Computed values

SH⁻ formation from MgCl(SH) by gas-phase DEA with loss of neutral MgCl by r2SCAN-D4//ωB97X-D3(BJ) (remark: not checked against measurements) → thermochemical threshold energy at 0 K 1.21 eV
methylated amorphous SiO2 (a model of SiOCH), with 2.8 Si-CH3 and 1.4 OH per nm², reaction Ru(chd)(CO)3 → Ru(chd)(CO)2* + CO (Ru(chd)(CO)3 = tricarbonyl(1,3-cyclohexadiene)ruthenium) at a full inhibitor layer of acetic acid (bound by AcOH + OH* → C2H3O2* + H2O; 0.7 per nm²), 1.45 nm² cell by optB88-vdW//r2SCAN+rVV10 (remark: not checked against measurements; an unconfirmed saddle; one patch of a glass that a learned potential made; the slab may have a lower form) → transition-state energy (relative to the separated reactants) 0.69 eV, activation barrier (from the adsorbed state) 1.46 eV, shift of the transition-state energy by the inhibitor (inhibited less uninhibited surface, each at its best site) 0.02 eV
(112̄0) face of alpha-AlF₃, reaction Al* + F* + Hhfac(g) → Al(hfac)* + HF(g) at a top Al atom (originally bonded to 5 F), 1.39 nm² surface cell by r2SCAN+rVV10 (remark: not checked against measurements) → reaction energy of the ligand's uptake -1.33 eV
bulk crystalline MgO (Fm-3m), etch reaction MgO(s) + 2 CH3OH(g) → Mg(OCH3)2(g) + H2O(g) by HSE06-D3(BJ)//r2SCAN+rVV10 (remark: only r2SCAN+rVV10 has a lab check's verdict) → overall reaction energy per atom removed 3.47 eV
melt-quenched amorphous InGaZnO₄ (quench rate 270 K/ps), O atom (bonded to 2 In and 1 Ga; 3.46 Å from the defect) at an O vacancy holding one H (charge -1; as H on metal; the missing O was bonded to 1 In and 3 Zn; nearest metals In at 1.6 Å, In at 1.8 Å, Zn at 2.0 Å, Zn at 3.6 Å and In at 3.9 Å) by LAK on r2SCAN geometries (remark: such values missed their lab check; a learned potential made the glass; metals trap two of the electrons, and in HSE06 such forms are almost never as stable as charge +1; includes a lasting rearrangement of the glass) → quadrupole coupling C_Q of ¹⁷O 4.27 MHz
the gas-phase reaction [CH3][N]1[SiH]2[N]([CH3])[C]12[CH3] → [CH3][N]1[Si]2[N]([CH3])[C]12[CH3] + H by a collision-limit estimate on PBE0-D3(BJ) with Lindemann falloff (remark: not checked against measurements) → log10 of an upper bound on the rate constant in s⁻¹ (300 °C, in 100 Pa of N2) -9.6
gaseous SiBr4⁻, doublet, anion of: silicon tetrabromide by ωB97X-D3(BJ) → Hirshfeld charge on the Si atom 0.12 e, least positive Hirshfeld charge on one Br atom -0.34 e, most positive Hirshfeld charge on one Br atom -0.22 e, Hirshfeld spin population on the Si atom 0.43, lowest Hirshfeld spin population on one Br atom 0.05, highest Hirshfeld spin population on one Br atom 0.23
amorphous Si₃N₄ bearing 4.3 NH₂ groups and 4.3 NH groups per square nanometer, C atom (bonded to 3 H and Ga; one of 3 alike) of intact adsorbed GaMe3, coverage = 0.86/nm2 by PBEsol ΔSCF on r2SCAN+rVV10 geometries (remark: its lab check passed, but had no case like this; one small patch, and a learned potential made the glass; the surface is metastable, as it has a lower form) → core-level C 1s binding energy (from the vacuum level of the adsorbate-free surface, calibrated to one measured line) 287.36 eV
CH₂C(C)OH* → CHC(C)OH* + H* on Cu(111) by harmonic transition-state theory on r2SCAN+rVV10//rev-vdW-DF2 (remark: the same calculation in rev-vdW-DF2 missed its lab check on barriers) → log10 of the forward rate constant in s⁻¹ (200 °C) 1.2, log10 of the forward rate constant in s⁻¹ (300 °C) 3.2, log10 of the forward rate constant in s⁻¹ (400 °C) 4.5, log10 of the backward rate constant in s⁻¹ (300 °C, per site at unit coverages) 6.5
(1̄11)-oriented monoclinic ZrO₂ after surface hydroxylation (4.5 × 10¹⁴ OH/cm² in bridging sites), surface O atom (bonded to 2 Zr, and to Zr of the adsorbate; 0.4 Å below the adsorbate-free surface's top heavy atom) beside the adsorbed product of the step (O)2Zr(NMe2)2* + H2O → (O)2Zr(NMe2)(OH)* + HNMe2 (earlier: Zr(NMe2)4 binds at O-H and loses NMe2 as HNMe2, then the grafted group loses NMe2 as HNMe2 to another O-H), coverage = 0.75/nm2 by PBEsol ΔSCF on r2SCAN+rVV10 geometries (remark: its lab check passed, but had no case like this; the product may have lower forms) → core-level O 1s binding energy (from the vacuum level of the adsorbate-free surface, calibrated to one measured line) 534.42 eV, core-level O 1s binding-energy shift (relative to the substrate's own line) -0.41 eV
atomic F adlayer on Si-terminated TaSi₂(101̄2), surface cell area 1.53 nm² by rev-vdW-DF2 (remark: not checked against measurements; the surface itself rearranges; may be far too high, as forms that rebuild the surface were set aside) → mean formation energy per adsorbate (15.7 per nm², against F2(g)) -3.84 eV, mean formation energy per adsorbate (19.6 per nm², against F2(g)) -3.80 eV
La/Al co-substituted Sr₃Ti₂O₇ (Ruddlesden-Popper phase, 1 La replacing Sr and 1 Al replacing Ti in 2 f.u.), lowest arrangement found, stress-free, space group Amm2 by r2SCAN+rVV10 (remark: not checked against measurements) → mean bond length of Al 1.918 Å, shortest bond of Al 1.906 Å, effective coordination number of Al 6, largest displacement of Al from its ideal site 0.04 Å, largest displacement of O from its ideal site 0.17 Å
zincite (ZnO), point defect Mn(Zn) by hybrid DFT (HSE06) (remark: less sure for a partly filled d or f shell; the host's gap may be too narrow; this method missed its lab check) → transition level above valence band (+1/0) 1.11 eV, transition level below conduction band (+1/0) 1.43 eV
dissociation step *TiH(NH₂)Cl → *TiHCl + *NH₂ on the (100) facet of TiN terminated by both N and Ti by optB88-vdW//rev-vdW-DF2 (remark: this method puts whole depositions too far uphill) → reaction energy (each species adsorbed separately) 1.40 eV
Si(100)-(2×1), with one Cl on each dimer atom, C atom (in C2H5; bonded to 3 H and C) of reacted AlEt3 (split into C4H10AlCl (with Cl from the slab, with no bond to the surface) and C2H5 (on Si)), coverage 0.85 per nm² by r2SCAN ΔSCF on r2SCAN+rVV10 geometries (remark: its lab check passed, but had no case like this; other products may be lower) → core-level C 1s binding energy (from the vacuum level of the adsorbate-free surface, calibrated to one measured line) 289.50 eV
aqueous-phase ligand exchange [Cu(H₂O)₄]⁺ + C₇H₅N₂⁻ → [Cu(C₇H₆N₂)(OH)] + 3 H₂O, ligand, in any protonation state: benzimidazole by r2SCAN-D4/SMD//B3LYP-D4 with no outer waters (remark: the same calculation in ωB97M-V/SMD missed its lab check; the method's mean absolute error on like measurements is 8.8 log units) → log10 of the binding constant at 25 °C 19.1
the gas-phase silylation TiCpCl3 + Si2H6 → Ti(SiH3)CpCl2 + SiH3Cl by transition-state theory with Eckart tunneling on r2SCAN-D4//ωB97X-D3(BJ) (remark: not checked against measurements) → log10 of the rate constant in cm³ molecule⁻¹ s⁻¹ (100 °C, high-pressure limit) -43.9, log10 of the rate constant in cm³ molecule⁻¹ s⁻¹ (200 °C, high-pressure limit) -38.0, log10 of the rate constant in cm³ molecule⁻¹ s⁻¹ (300 °C, high-pressure limit) -34.1, log10 of the rate constant in cm³ molecule⁻¹ s⁻¹ (400 °C, high-pressure limit) -31.3
amorphous solid ScAl, structure obtained by quenching the liquid by DFT-PBEsol (remark: not fully relaxed; a learned potential made the glass) → density of states at the Fermi level 0.90 states/(eV atom), energy above the Pm-3m crystal 0.182 eV/atom
polar orthorhombic (Pca21) Hf₀.₅Zr₀.₅O₂ with Ba on 3.12% of the cation sites and compensating vacancies on 1.56% of the O sites, (001)-oriented film, ε = -3% (biaxial), one Zr₁₆Hf₁₅BaO₆₃ special quasirandom structure, monodomain, x1 along the long cell axis, x3 along P referenced to fluorite by DFT (r2SCAN) (remark: not checked against measurements) → elastic constant C44 94 GPa, elastic constant C55 98 GPa, elastic constant C66 141 GPa
clean W(110) surface, reaction HfCp(NMe2)3 → Hf(C5H5)(NMe2)2* + NMe2* (HfCp(NMe2)3 = (cyclopentadienyl)tris(dimethylamido)hafnium) at a full inhibitor layer of methanesulfonic acid (bound by MeSO3H → CH3SO3* + ½ H2; 6.1 per nm²), 10 Pa gas pressure, 1.48 nm² cell by transition-state theory on rev-vdW-DF2//r2SCAN+rVV10 (remark: not checked against measurements; a surface atom is drawn up, over an unknown barrier; from a constrained structure, not a true saddle; its electronic state is in doubt; with estimated vibrations) → log10 of the rate constant of the reaction from the adsorbed state in s⁻¹ (250 °C) -69.9
fluorinated m-HfO₂(1̄11) slab with 18.3 F atoms per nm² of surface, surface F atom (bonded to 2 Hf; 0.1 Å above the adsorbate-free surface's top heavy atom; one of 2 alike) beside reacted F2 (split into 2 × F (on Hf)), coverage = 0.76/nm2 by r2SCAN on r2SCAN+rVV10 geometries (remark: the surface is metastable, as it has a lower form; other products may be lower) → Bader charge of F (ground state) -0.73 e, Bader charge of F (with the core hole, counting its charge) 0.02 e, range of the initial-state F 1s shifts over the like atoms (highest less lowest) 0.22 eV
the gas-phase dissociative ionization e⁻ + AlMe(OMe)2 → Al(OMe)2 + CH3⁺ + 2 e⁻ by ωB97M-V//ωB97X-D3(BJ) (remark: not checked against measurements) → thermochemical threshold energy at 0 K 13.46 eV
bare Ru(0001), reaction HfCl4 → HfCl3* + Cl* (dissociative adsorption), 1.01 nm² cell by transition-state theory on r2SCAN+rVV10 (remark: this method missed its lab check on barriers) → log10 of the rate constant of crossing the barrier in s⁻¹ (from the adsorbed state, 100 °C) 11.9, log10 of the rate constant of crossing the barrier in s⁻¹ (from the adsorbed state, 200 °C) 12.0, log10 of the rate constant of crossing the barrier in s⁻¹ (from the adsorbed state, 300 °C) 12.1, log10 of the rate constant of crossing the barrier in s⁻¹ (from the adsorbed state, 400 °C) 12.2
GeAsSe (Pnna), interstitial Fe by r2SCAN+rVV10 (remark: a lower state may be missing) → unpaired electrons (charge +2) 4, unpaired electrons (charge +1) 3, unpaired electrons (charge 0) 2, unpaired electrons (charge -1) 1, unpaired electrons (charge -2) 0.0, unpaired electrons (charge -3) 3
Y/Ta co-substituted rutile TiO₂ (1 Y and 1 Ta per 16 f.u., each replacing one Ti), most stable arrangement identified, unstressed, Cm (No. 8), ideal rutile frame with a ≤ b, mechanically clamped monodomain at 0 K by r2SCAN+rVV10 with PBEsol's Born charges and ε∞ (remark: this method missed its lab check; the rutile cell can't hold a distortion that may lower it; functionals disagree on how polar it is; the cell is polar, so this may be a frozen ferroelectric's response; undoped rutile TiO2 comes out much too soft) → permittivity between fields of ±1 MV/cm (along b) 242, polarization induced by 1 MV/cm (along b, in the stiffer sense) 20.67 μC/cm², energy density stored at 1 MV/cm (along b, in the stiffer sense) 8.31 J/cm³, polarization induced by 1 MV/cm (along b, in the softer sense) 22.09 μC/cm², energy density stored at 1 MV/cm (along b, in the softer sense) 8.69 J/cm³
Ag_4 cluster on graphene, most stable flat-lying geometry by r2SCAN+rVV10 (remark: the flat form may be barely stable, or a saddle) → shortest Ag-Ag distance within the cluster 2.59 Å, shortest distance to a surface C atom 3.19 Å, net Bader charge on the cluster 0.06 e, net Hirshfeld spin moment on the cluster 0.0 μB, adhesion energy against the free cluster frozen in this shape (positive if bound) 0.75 eV
In-Ga-Zn oxide (amorphous, 3:1:2 metal atomic ratio), Ga atom (bonded to 4 O; 3.80 Å from the defect) at an O vacancy holding one H (charge -1; as H on metal; the missing O was bonded to 3 In; nearest metals In at 1.5 Å, In at 2.2 Å, Ga at 2.5 Å, In at 2.7 Å and In at 3.5 Å) by DFT (r2SCAN) (remark: such values missed their lab check; a learned potential made the glass; it may ionize in a larger cell; metals trap two of the electrons, and in HSE06 such forms are almost never as stable as charge +1; includes a lasting rearrangement of the glass; the sign means little, as η is near 1) → quadrupole coupling C_Q of ⁷¹Ga 17.6 MHz, field-gradient asymmetry η 1
hydroxylated α-Al2O3(0001), with 15.3 bridging OH per nm², Cl atom (in Cl4Mo; bonded to Mo; one of 4 alike) of the adsorbed product of the step O-H* + MoCl5 → O-MoCl4* + HCl, coverage 0.73 per nm² by HSE06 ΔSCF on r2SCAN+rVV10 geometries (remark: its lab check passed, but had no case like this; the product may have lower forms) → core-level Cl 2p3/2 binding energy (from the vacuum level of the adsorbate-free surface, calibrated to one measured line) 202.77 eV
fluorinated bixbyite In₂O₃(111) with 3.4 F/nm², top In atom (originally bonded to 3 O and 3 F) carrying 2 C2H5 (the surface has 2 F fewer), 1.78 nm² surface cell by r2SCAN+rVV10 (remark: a state may be metastable) → Bader charge of the In atom 1.39 e, total Bader charge of the ligands -0.65 e, outward displacement of the In atom 3.12 Å, length of the In atom's shortest bond to the surface 2.19 Å, number of the In atom's remaining bonds to the surface 2
YSi (Cmcm), Si on Y's site, lowest such form found by PBEsol + dilute-defect thermodynamics (remark: not checked against measurements) → effective (Arrhenius) formation energy at 300 °C (stoichiometric crystal) 2.51 eV, effective (Arrhenius) formation energy at 300 °C (0.2 at.% excess Si) -0.01 eV, effective (Arrhenius) formation energy at 300 °C (0.2 at.% excess Y) 7.10 eV
WC (P-6m2), WC-type structure, in shear on (0001) along [1-100], other stresses relaxed by RPBE → true shear stress (at 15.4% shear strain) 33.0 GPa, true shear stress (at 17.5% shear strain) 32.0 GPa, true shear stress (at 21% shear strain) 28.5 GPa
w-AlN with 18.8% Zr and 6.25% compensating vacancies on the cation sublattice, fully relaxed Al₃₆Zr₉N₄₈ supercell, one special quasi-random structure by r2SCAN+rVV10 (remark: this method missed its lab check) → electromechanical coupling kt² 9.2 %